{"compound": "CF4 adsorbate on 4H-SiC(0001) with a complete Si–OH termination layer", "system": "coverage 1.02 × 10¹⁴ cm⁻², molecular state", "method": "RPBE-D3//r2SCAN+rVV10", "remark": "not checked against measurements; an idealized termination", "binding energy to the surface (negative if bound) [eV]": -0.14}
{"compound": "a-InGaZnO4 at a low density of 5.53 g/cm³", "system": "metal with a share of the trapped electrons at interstitial H (charge -1; with two electrons trapped on metals)", "method": "r2SCAN ΔSCF", "remark": "not checked against measurements; a learned potential made the glass; without the cell's charged background, about 0.2 eV higher per unit of positive charge; most sites may ionize in a larger cell; some sites include a lasting rearrangement of the glass; most sites are probably less stable than at charge +1", "average Zn 2p binding energy shift for 8 sites occupied by Zn, with respect to the Zn average in the defect-free film [eV]": -0.23, "minimum Zn 2p core-level binding-energy shift over 8 Zn sites (relative to the Zn mean in the defect-free film) [eV]": -0.59, "highest zinc 2p binding-energy shift among the 8 sites occupied by zinc, with that element's mean in the defect-free film taken as zero [eV]": 0.01}